{"compound": "Ba4SeS3", "space_group": "Cmmm", "system": "temp. 600 K", "method": "r2SCAN+rVV10", "ω at 50% κph accumulation [cm-1]": 37, "ω at 90% κph accumulation [cm-1]": 84}